DFT results

| Compound | Symmetry | Case | Method | Remark | Result |
|---|---|---|---|---|---|
| c-In2O3 | - | Mn-on-In substitution, In site, CN = 6 (O), d_avg = 2.19 Å, M = 3 μB (q = +1), 4 μB (q = 0), metastable at q = +1 | HSE06 + one-dimensional multiphonon theory | the host also self-traps holes; such values missed their lab check badly, and real capture can be far faster | direct non-radiative multiphonon capture cross-section for holes at 300 K, defect initially in charge state 0 5.3e-16 cm²; direct non-radiative multiphonon capture cross-section for holes at 150 K, defect initially in charge state 0 5.7e-16 cm²; direct non-radiative multiphonon capture cross-section for holes at 450 K, defect initially in charge state 0 5.2e-16 cm²; Cp (300 K, direct multiphonon capture, defect charge q = 0 before capture) 2.8e-09 cm³/s; Ea of the hole-capture cross-section σp(T) around 300 K (initial charge state q = 0) 0.00 eV |
| monoclinic HfO2 | P2_1/c, monoclinic | H-Si pair (H_i–Si_Hf), μ_tot(q = +1) = 0 μB, μ_tot(q = 0) = 1 μB | HSE06 + one-dimensional multiphonon theory | one charge is never the lowest (negative U); one vibration describes it poorly; the host also self-traps holes; such values missed their lab check badly, and real capture can be far faster | direct non-radiative multiphonon capture cross-section for holes at 300 K, defect initially in charge state 0 9.8e-23 cm²; direct non-radiative multiphonon capture cross-section for holes at 150 K, defect initially in charge state 0 1.7e-23 cm²; direct non-radiative multiphonon capture cross-section for holes at 450 K, defect initially in charge state 0 6.9e-22 cm²; Cp (300 K, direct multiphonon capture, defect charge q = 0 before capture) 6.4e-16 cm³/s; Ea of the hole-capture cross-section σp(T) around 300 K (initial charge state q = 0) 0.10 eV |
| monoclinic ZrO2 | - | C-on-O substitution, O site, CN = 3 (Zr), d_avg = 2.09 Å, M = 2 μB (q = +2), 1 μB (q = +1), metastable at q = +1 | r²SCAN + one-dimensional multiphonon theory with HSE06 coupling | one charge is never the lowest (negative U); the spin is unsure; the host also self-traps holes; such values missed their lab check badly, and real capture can be far faster | direct non-radiative multiphonon capture cross-section for holes at 300 K, defect initially in charge state +1 6.3e-22 cm² |
| 4H-SiC | - | Mg-B pair (Mg_Si–B_C), on the hexagonal site of Si and the quasi-cubic site of C, magnetic moment 2 μB at charge +1 and 1 μB at charge 0, metastable configuration at charge +1 | DD-r²SCAN + one-dimensional multiphonon theory with HSE06 coupling | one charge is never the lowest (negative U); from an extrapolated curve; such values missed their lab check badly, and real capture can be far faster | direct non-radiative multiphonon capture cross-section for holes at 300 K, defect initially in charge state 0 4.8e-15 cm² |